Within r²SCAN+rVV10, dicobalt hexacarbonyl tert-butylacetylene adsorbed on bare β-Si3N4(0001) (coverage 0.67 per nm², intact) (remark: partly dissociated, with a bond stretched by over 18%; the surface is metastable, as it has a lower form; at best metastable, as a reacted form is lower in r2SCAN+rVV10; a bond of the surface opens) is found to have a shortest bond from adsorbate Co to surface Si of 2.22 Å, a shortest bond from adsorbate Co to surface N of 2.14 Å, a shortest bond from adsorbate C to surface Si of 1.80 Å, a shortest bond from adsorbate O to surface Si of 1.65 Å, a shortest bond from adsorbate C to surface N of 1.29 Å and a maximum adsorption-induced Co–C bond length change of 2.752 Å.
Within rev-vdW-DF2, CoCl adsorbed on the I-precovered (5.1 nm⁻²), Co/Si-terminated CoSi(100) surface (lateral cell area: 1.17 nm²) (remark: the search may have missed a lower arrangement of the layer) is found to have a shortest Co–Si bond length between adsorbate and surface of 2.22 Å, a shortest Co(adsorbate)–Co(surface) bond length of 2.61 Å, a shortest Cl–Co bond length between adsorbate and surface of 2.22 Å and an adsorbate Co–Cl bond length of 2.33 Å.